Computed values

| Compound | Space group | Functional | Remark | Result | expt. |
|---|---|---|---|---|---|
| Ga2GeTe | I-42d, no. 122 | HSE06 | - | calculated minimum direct band gap 1.14 eV; calculated band gap with SOC 0.95 eV | - |
| CaCoLa2O6 | R-3, no. 148 | HSE06 | - | calculated minimum direct band gap 3.15 eV | - |
| Al2BiSb | I-42d | r²SCAN+rVV10 | - | calculated minimum direct band gap 1.10 eV | - |
| AsNa3Se3 | P213, no. 198 | HSE06 | - | calculated minimum direct band gap 2.88 eV; calculated band gap with SOC 2.74 eV | - |
| In2Se6Zn3 | P3m1, no. 156 | HSE06 | - | calculated minimum direct band gap 0.40 eV | - |
| Bi2Sb2Se3Te3 | R3m, no. 160 | HSE06 | - | calculated minimum direct band gap 0.54 eV; calculated band gap with SOC 0.06 eV | - |
| O6PbTi2 | Pbcn, no. 60 | HSE06 | - | calculated minimum direct band gap 3.44 eV; calculated band gap with SOC 3.37 eV | - |
| Sr3Ga3Ge2SbO14 | P321 | HSE06 | - | calculated minimum direct band gap 5.16 eV | - |
| tin monotelluride | Cmcm, no. 63 | HSE06 | - | calculated minimum direct band gap 0.82 eV; calculated band gap with SOC 0.07 eV | SnTe (Fm-3m): band gap 0.3 eV (0 K); SnTe (phase not stated): band gap 0.3 eV (4.2 K, direct, band order inverted at L) |
| NdRbSe2 | R-3m, no. 166 | HSE06 | 4f levels left out | calculated minimum direct band gap 3.26 eV; calculated band gap with SOC 2.50 eV | - |
| Ag5O4Si | Pnnm, no. 58 | r²SCANh | - | calculated minimum direct band gap 1.71 eV; calculated band gap with SOC 1.56 eV; ρ 7.42 g/cm^3; energy relative to competing phases 3 meV atom⁻¹ | - |
| MgO5Zr2 | Cmcm, no. 63 | HSE06 | - | calculated minimum direct band gap 6.23 eV; calculated band gap with SOC 6.10 eV; ρ 4.44 g/cm^3; energy relative to competing phases 32 meV atom⁻¹ | - |